Calculated properties

Crystal, Space group, Case, Theory, Result
Sc5GeS4, I4/m, "(110) surface, 11.7 Å film", optB86b-vdW, density of electronic states g(E) within roughly 0.2 eV on either side of the Fermi level 0.529 states/eV per atom
Nb5W4Mo, P4/mmm, "(101) slab, 6.3 Å thick", r2SCAN meta-GGA, electron work function 3.88 eV
NiAl5, P4/mmm, -, MACE-MPA-0 (machine-learned potential), Voigt–Reuss–Hill shear modulus 33.62 GPa; Hill Young's modulus EH 90.74 GPa; stiffness matrix element C11 146.0 GPa; stiffness matrix element C12 86.83 GPa; stiffness matrix element C13 77.14 GPa; stiffness matrix element C33 132.9 GPa
HfTi2C2N, I4mm, "neutral H interstitial, 30-atom cell", r2SCAN meta-GGA, displacement d_max of the most displaced host atom 0.120 Å